Simulation summary

Ag2Au6Mn in C2/m, no. 12
functional: SOGGA
magnetic moment: 0.47 μB per atom

Co2Fe2Ni in R3m, no. 160, (11-20) face, film thickness 6.2 Å
functional: AM05
magnetic moment: 1.94 μB per atom

F6Ni2Sr in C2/m, no. 12
functional: PBEsol
magnetic moment: 0.44 μB per atom

ClFeO4W in P4/nmm, no. 129
functional: HISS
remark: not the ground state
magnetic moment: 0.71 μB per atom

LaOSn, (100)-oriented film, film thickness ~10 Å, plane indexed on the ordered lattice, Gd replacing the outermost La atoms
functional: PBEsol+U
magnetic moment: 0.94 μB per atom

La2CoRh3Pt6 in C2/m
functional: PBEsol
remark: not the ground state
magnetic moment: 0.11 μB per atom

MgCrO3 in R-3
functional: PBEsol
magnetic moment: 0.40 μB per atom

BiClMnS2 in Pnma, no. 62
functional: PBEsol
remark: not the ground state
magnetic moment: 1.00 μB per atom

ClSV in C2/m, no. 12, freestanding sheet, number of layers: 1
functional: PBEsol+SOC
magnetic moment: 0.66 μB per atom

AgAu4Mn in P4/mmm, no. 123, (1 0 1) face, film thickness 12.5 Å
functional: WC
remark: not the ground state
magnetic moment: 0.72 μB per atom

AuTe4Y5, (001)-oriented film, film thickness ~9 Å, plane indexed on the ordered lattice, Gd replacing the outermost Y atoms
functional: r2SCAN
magnetic moment: 2.50 μB per atom

MgMnP in P4/nmm, no. 129, (1 0 0) face, film thickness 5.6 Å
functional: r2SCAN
magnetic moment: 1.25 μB per atom

Cl6CsKNaU in F-43m, no. 216
functional: HSE06
magnetic moment: 0.30 μB per atom

Co4Rh in I4/mmm, no. 139, (1 1 0) face, film thickness 5.4 Å
functional: HSE06
remark: doubtful: the cells may be in different spin or electronic states, so their differences needn't come from the stated change
magnetic moment: 1.81 μB per atom

In2NiSc3 in P4/mmm, no. 123
functional: PBEsol
remark: doubtful
magnetic moment: 0.06 μB per atom

CrIr5 in Cmmm, no. 65, (0 1 0) face, film thickness 11.4 Å
functional: HSE12
magnetic moment: 0.20 μB per atom

AlCl6Ti in R-3, no. 148
functional: r2SCAN-L
magnetic moment: 0.12 μB per atom

Mn4FeNi5 in P4/mmm, (101) surface, 10.7 Å film
functional: PBEsol
magnetic moment: 2.14 μB per atom

CoCrNiPt in Pmmm, no. 47
functional: LDA (VWN)
remark: doubtful
magnetic moment: 0.30 μB per atom

Rb2TlTb3S6 in C2/m
functional: PBEsol
magnetic moment: 1.50 μB per atom

Ba2O2RuSe2 in C2/m, no. 12, (0 1 0) face, film thickness 4.0 Å
functional: r2SCAN+D3(BJ)-ATM
magnetic moment: 0.29 μB per atom

FeNbRu2 in P4/mmm, no. 123
functional: optB86b-vdW+SOC
magnetic moment: 1.01 μB per atom

Co2Ru3 in P-3m1, no. 164, (10-10) face, film thickness 6.8 Å
functional: PBEsol
magnetic moment: 0.59 μB per atom

FePdNi4 in C2/m
functional: HSEsol
magnetic moment: 1.15 μB per atom